rMS-RPBEl predicts that orthorhombic FeAl9Ag2Ti4 in Cmmm (dopant pair: middle) has a density of states within about 0.4 eV of the Fermi level of 0.468 states/eV per atom, a spin polarisation near the Fermi level of -4.29 %, a net spin moment of the cell of 3.957 μB and a largest spin moment on one atom of 2.394 μB.
DFT (r2SCAN) gives orthorhombic AgNaN2O4(100) surface in Fdd2 (film thickness 3.8 Å) a calculated smallest direct gap of 2.603 eV.
mBEEF predicts that monoclinic CsSbF4(100) surface in C2 (film thickness 7.5 Å) has an ionization potential of 7.16 eV.
rVV10 gives a 2D slab of monoclinic MoW4S6Te4 in Cm (2 monolayers) (remark: doubtful) an ionization potential of 4.40 eV.
HISS gives a thin (11-20)-oriented layer of CuKTe (~11 Å thick, indexed on the ordered crystal's axes) an ionization potential of 4.71 eV.
MS-B86bl predicts that Ga substituting for C in Cs2MgFeC6N6 in Fm-3m (1 in 12) has a net spin moment of the cell of 1 μB and a largest spin moment on one atom of 0.544 μB.
hybrid DFT (HSE06) gives the (001) surface of PtAg8 in I4/mmm (6.0 Å film) (remark: doubtful) a density of states within about 0.2 eV of the Fermi level of 0.296 states/eV per atom.
OFR2 gives In substituting for Sn (next to 3 Pd and 3 Rh) in La2Rh3PdSn2 in P3m1 (1 in 8) a density of states within about 0.4 eV of the Fermi level of 0.597 states/eV per atom.
DFT-PBEsol gives rhombohedral Sn4Pd2Sb(0001) surface in R-3m (film thickness 9.5 Å) a surface energy of 0.71 J/m².
hybrid DFT (HSE06) gives tetragonal ZnNdAsO(101) surface in P4/nmm (film thickness 3.6 Å) a largest spin moment on one atom of 2.838 μB.
Experiment gives ZnGeP2 (I-42d) a Debye temperature of 428 K (chalcopyrite, calorimetric, 0 K value, low-temperature specific heat). PET-OMat-S (machine-learned potential) predicts that chalcopyrite ZnGeP2 in I-42d has an elastic constant C44 of 63.52 GPa, a Poisson's ratio (Hill average) of 0.224, a longitudinal speed of sound in a polycrystal of 5.905 km/s, a transverse speed of sound in a polycrystal of 3.521 km/s and an elastic Debye temperature of 424.1 K.
TM gives orthorhombic AuPdMg3(010) surface in Cmcm (film thickness 7.9 Å) (remark: doubtful) a density of states within about 0.2 eV of the Fermi level of 0.298 states/eV per atom.